Computed values

- tetragonal ordered CdSe0.4Te0.6 (I-4m2, no. 119): GGA-PBEsol lowest Γ-point phonon frequency excluding acoustic modes (imaginary reported as negative) 28.92 cm⁻¹, average κ_L at 300 K 3.771 W/m-K, lattice thermal conductivity perpendicular to the c axis at 300 K 4.074 W/m-K, average κ_L at 300 K (isotopically pure) 3.814 W/m-K
- trigonal Y2O2Se (P-3m1, no. 164): r2SCAN+rVV10 calculated direct gap E_g,dir 2.852 eV
- CdZn3Se3Te (R3m): HSE calculated electronic band gap 1.44 eV
- Cd2Sn2AsSb3 (C2), +3% uniaxial strain along [100]: HSE elastic strain energy 5.149 meV per atom, σ (uniaxial, tension positive) 1.611 GPa
- monoclinic Mg3VO4 (P2/c, no. 13), -1.2% biaxial strain parallel to (100): r²SCAN average volume per atom 9.3 Å3/atom
- orthorhombic Rh5Al3 (Cmmm, no. 65): optB86b-vdW DOS within ~0.2 eV of E_F 0.637 states/eV per atom
- Hg4Se3Te (Pmm2): GGA-PBEsol (remark: without LO-TO splitting) highest Γ-point phonon frequency 168 cm⁻¹
- Pd3HfSe5 (R3): r²SCAN K_0 84 GPa
- PtAu (P4/nmm), 4 + 4 superlattice: r²SCAN electron-phonon resistivity at 300 K 11.7 micro-ohm cm; vs observed: Au0.5Pt0.5 (alloy): resistivity = 43.5 μΩ cm (quenched single-phase solid solution, approximate maximum near 50% Au)
- tetragonal CsF2 (I4/mmm, no. 139): r²SCAN (remark: without LO-TO splitting) highest Γ-point phonon frequency 320 cm⁻¹
- NaHClBr (Cm): GGA-PBEsol lowest Γ-point phonon frequency excluding acoustic modes (imaginary reported as negative) 72.62 cm⁻¹, relative permittivity ε_r (electronic contribution, averaged over directions) 2.579, orientationally averaged refractive index in the long-wavelength limit 1.606
- C11b Cr2Al (I4/mmm, no. 139), +2% axial strain in the [100] direction: LDA (remark: without LO-TO splitting) highest Γ-point phonon frequency 402 cm⁻¹
- trigonal Ga2Al2PN3 (P3m1, no. 156): GGA-PBEsol lowest Γ-point phonon frequency excluding acoustic modes (imaginary reported as negative) 88.55 cm⁻¹
- monoclinic NaTlTeSe4 (Cm, no. 8): GGA-PBEsol lowest Γ-point phonon frequency excluding acoustic modes (imaginary reported as negative) 38.18 cm⁻¹
- tetragonal InBSb2 (P-4m2, no. 115): HSE DOS within ~0.2 eV of E_F 0.032 states/eV per atom
- W4Mo (C2/m): HSE calculated electronic band gap 0.00 eV
- wurtzite-stannite Ag2ZnSiS4, -2% biaxial strain parallel to (001): PET-OMat-S (machine-learned potential) average volume per atom 20.8 Å3/atom
- tetragonal Cu4TiTe4 (I-42m, no. 121), at 4 GPa: r²SCAN lowest Γ-point phonon frequency excluding acoustic modes (imaginary reported as negative) 61.07 cm⁻¹, relative permittivity ε_r (electronic contribution, averaged over directions) 12.54, orientationally averaged refractive index in the long-wavelength limit 3.542
- Ca6Se3O2 (C2/m), +1% biaxial strain in the (001) plane: r2SCANh calculated electronic band gap 0.78 eV
- tetragonal MnAl2Te4 (I-42m, no. 121), applied [001]–[110] shear of +1.12%: GGA-PBEsol maximum zone-centre vibrational frequency of the computational cell 359.7 cm⁻¹, largest single-site spin moment (m_max) 4.202 μ_B, elastic strain energy 0.223 meV per atom, tangential stress 0.211 GPa
- Zr6PtAl2 (P-62m): HSE c33 191.4 GPa, c44 62.83 GPa, Poisson's ratio ν_H in the Hill approximation 0.283, longitudinal acoustic velocity (polycrystalline average) 5.285 km/s, shear sound speed (polycrystalline) 2.909 km/s, θ_D from the mean sound velocity 350.5 K
- tetragonal La2NiP2 (I4/mmm, no. 139): r2SCAN-L DOS within ~0.2 eV of E_F 0.281 states/eV per atom
- orthorhombic ordered BaPdSi0.5Ge2.5 (Amm2, no. 38), applied [010]–[100] shear of +2.4%: SevenNet-0 (machine-learned potential) elastic strain energy 0.480 meV per atom, tangential stress 0.282 GPa
- monoclinic In5GaAs2Sb4 (C2, no. 5): r²SCAN lowest Γ-point phonon frequency excluding acoustic modes (imaginary reported as negative) 43.39 cm⁻¹